Computed values

r²SCAN gives SnCsP in P6$_{3}$mc a shear modulus of 18 GPa and an elastic modulus of 46 GPa.
r²SCAN predicts that zirconium digermanide in P6$_{2}$22 has a shear modulus of 90 GPa and an elastic modulus of 216 GPa.
r2SCAN+rVV10 predicts that ZrNiCuTe$_{2}$ in P3m1 has a shear modulus of 28 GPa and an elastic modulus of 74 GPa.
r²SCAN gives CrZn$_{3}$N$_{4}$ in Pmn2$_{1}$ a shear modulus of 69 GPa and an elastic modulus of 182 GPa.
r²SCAN gives OsRu$_{2}$Zr$_{3}$B$_{3}$ in Pmma a shear modulus of 149 GPa and an elastic modulus of 370 GPa.
r2SCAN+rVV10 gives TiTa3S6 in Cmcm a shear modulus of 69 GPa and an elastic modulus of 168 GPa.
r²SCAN gives RhNi$_{2}$Y$_{3}$As$_{3}$ in Cmcm a shear modulus of 49 GPa and an elastic modulus of 130 GPa.
r2SCAN+U gives MoO3 in P31c a shear modulus of 42 GPa and an elastic modulus of 105 GPa.
r²SCAN gives lutetium oxyhydroxide in Pmn2$_{1}$ a shear modulus of 67 GPa and an elastic modulus of 169 GPa.
r²SCAN gives lithium orthosilicate in Cmcm a shear modulus of 60 GPa and an elastic modulus of 149 GPa. Measurements on Li4SiO4 (P21/m) find a Young's modulus of 138 GPa (ceramic).
r2SCAN+rVV10 gives Mg$_{4}$As$_{2}$Te in Fd-3m a shear modulus of 25 GPa and an elastic modulus of 64 GPa.
r²SCAN predicts that ULiO$_{3}$ in R3c has a shear modulus of 59 GPa and an elastic modulus of 147 GPa.